Computed values

Formula & Space group & Method & Remark & Result \\
\hline
Mg$_{9}$LaSc$_{2}$ & C2/m & r²SCAN+D3(BJ) & - & DOS within ~0.4 eV of E$_{F}$ 0.830 states/eV per atom \\
NbWMo3 & I4mm & GGA-PBEsol & without LO-TO splitting & highest phonon wavenumber at q = 0 (without LO–TO splitting) 260 cm^-1 \\